DFT results

Compound  Space group  System  Functional  Lattice thermal conductivity along c at 400 K by the Boltzmann equation in HSE06 [W/(m K)]
Bi₅V₃O₁₅  P1  temperature: 400  HSE  0.85